{"compound": "spinel CdAl2O4", "space_group": "Fd-3m", "system": "+1.5% shear strain between [110] and [001]", "method": "DFT (PBEsol)", "energy relative to the unstrained cell [meV/atom]": 0.740, "shear stress [GPa]": 1.506}
{"compound": "δ-Al3Ni2", "space_group": "P-3m1", "system": "+0.75% shear strain between [0001] and [11-20]", "method": "MACE-MPA-0 (machine-learned potential)", "energy relative to the unstrained cell [meV/atom]": 0.215, "shear stress [GPa]": 0.661}